Zn2CrV3O8 (R-3), at 600 K by r2SCAN+U → frequency below which heat is carried (50%) 76 cm-1, frequency below which heat is carried (90%) 221 cm-1
BaCa(BO3)F (Cm) by r2SCAN (remark: signs depend on the cell's orientation) → Pockels coefficient (r23) 2.60 pm/V, Pockels coefficient (r13) -1.40 pm/V, Pockels coefficient (r51) -1.22 pm/V, Pockels coefficient (r33) 0.66 pm/V, Pockels coefficient (r31) 0.57 pm/V, Pockels coefficient (r62) 0.56 pm/V